Simulation summary

Calculations on dissociation of adsorbed cyclo[CH(O)CHCH₂CH₂CHCH] into cyclo[CH(O)CHCH₂CHCHCH]* and H* on Ir(211) with rev-vdW-DF2 (remark: not checked against measurements) yield a reaction energy at infinite separation of the adsorbed species of -0.76 eV.

Calculations on an In atom (bonded to 4 O; 2.66 Å from the defect) at interstitial H (charge +1; as a hydroxyl; nearest metals Ga at 2.4 Å, In at 2.7 Å, Ga at 2.8 Å, Zn at 2.9 Å and In at 3.5 Å) in underdense amorphous InGaZnO₄ of density 5.53 g/cm³ with LAK on r2SCAN geometries (remark: such values missed their lab check, which had only other elements; a learned potential made the glass) yield a ¹¹⁵In quadrupole coupling C_Q (eQV_zz/h) of 237 MHz.

Calculations on Si₃Ge (P-4m2) doped with phosphorus to 1.5×10²¹ atoms/cm³ (occupying 4.17% of the Si sites) (ordered alloy, periodic array of neutral dopants, site beside 4 Si, at the undoped r2SCAN lattice, site symmetry -42m, no spin-orbit coupling) with HSE06 on r2SCAN geometries (remark: this method missed its lab check; another form is close in energy, and other methods may prefer it) yield a calculated Eg(doped) − Eg(undoped), taken between host-like band edges of 0.015 eV.

Calculations on a bilayer of GaSe-type In2SSe (Se-In-In-S from the bottom) on InSe in AbbA CbbC stacking (site letters run upward, cations lowercase and anions uppercase, layers constrained to equal in-plane lattice constants) with LDA (remark: not checked against measurements) yield an energy relative to AbbA BaaB stacking of -4.10 meV per unit cell, a van der Waals gap (distance between facing atomic planes) of 2.833 Å, an electrostatic potential difference (vacuum above minus vacuum below) of -200.7 mV, an interlayer shear mode frequency in the rigid-layer approximation of 15.4 cm-1 and a rigid-layer LBM frequency of 23.6 cm-1.

Calculations on Mo(CO)6 adsorbed on a full inhibitor layer of trimethylamine (bound by NMe3 → C3H8N* + ½ H2; 3.3 per nm²) on bare Mo(110) (1.54 nm² cell) with r2SCAN+rVV10 (remark: it binds more strongly between the inhibitors) yield a d_min(O_molecule–H_inhibitor) of 2.57 Å, a height of the precursor Mo atom above the topmost heavy atom of the undisturbed layer of 3.0 Å and a Bader net charge of the adsorbate of -0.21 e.

Calculations on Ir_6 adsorbed on Cl-covered α-cristobalite SiO₂(101) (4.9 Cl/nm²) (lowest-energy structure found, unreacted with the surface) with HSE06+D3(BJ)//r2SCAN+rVV10 (remark: the same calculation in r2SCAN+rVV10 missed its lab check; rests on an intact structure that is metastable against reacting with the surface; the program warned about an electronic state) yield an energy released per atom when isolated adatoms aggregate into the cluster (positive if exothermic) of 2.14 eV, an average binding energy per atom of the supported cluster, free-atom reference (positive = bound) of 3.69 eV and an energy to split into supported clusters of 4 and 2 atoms of 4.32 eV.

Calculations on the gas-phase dissociation Cu(NH2)2⁻ → Cu(NH2) + NH2⁻ with ωB97M-V//ωB97X-D3(BJ) (remark: not checked against measurements; the double hybrid and the other functionals disagree) yield a ΔE_diss(0 K) of 3.70 eV.

Calculations on a free-standing (111) slab of monoclinic (P21/c) HfO₂ with 5 cation layers (4 added O (peroxo) per side per 49 Å² cell) with one-shot HSE06 on r2SCAN+rVV10 orbitals and geometries (remark: this method missed its lab check; the k-mesh can miss a band edge) yield an ionization energy (IE) from the bulk VBM to the mean vacuum level of the two faces of 9.20 eV.

With r2SCAN-D4/SMD//B3LYP-D4 with no outer waters and a literature proton hydration energy, we obtain for the reversible dissociation of HCN(aq) to CN⁻(aq) and H⁺(aq) (ligand, in any protonation state: cyanide) (remark: the same calculation in ωB97M-V/SMD missed its lab check; the method's mean absolute error on like measurements is 3.4 log units) an acid ionization constant (pK_a) at 25 °C of 12.9.

Calculations on a single Cl-for-O substitution in an amorphous oxide with cation composition In:Ga:Zn = 1:3:2 (O site, original bond lengths 1.85 Å (Ga), 2.09 Å (In), 2.09 Å (In)) with r²SCAN (remark: a learned potential made the glass; not checked against measurements; one site in one model) yield a reaction energy ΔE for V_O (charge 0) + ½Cl₂ → filled site (charge +1) with EF at the conduction band minimum (negative if favourable) of -1.35 eV and a reaction energy ΔE for V_O (charge +2) + ½Cl₂ → filled site (charge +1) with EF at the conduction band minimum (negative if favourable) of -1.10 eV.

With r2SCAN-D4//ωB97X-D3(BJ), we obtain for dissociative electron attachment to gas-phase PbOCl₂ yielding O⁻ and PbCl₂ (remark: not checked against measurements) a reaction threshold energy from thermochemistry at 0 K of -0.41 eV.

Calculations on a surface Si atom (bonded to N and 3 Si; 1.7 Å below the surface's top heavy atom; one of 4 alike) of Si(100)-(2×1), with one NH2 and one H on each dimer, and every NH2 on the same side of the row with r2SCAN+rVV10 yield a Si-N bond distance of 1.74 Å, a d_min(Si–Si) of 2.36 Å and a largest bonded Si–Si distance of 2.42 Å.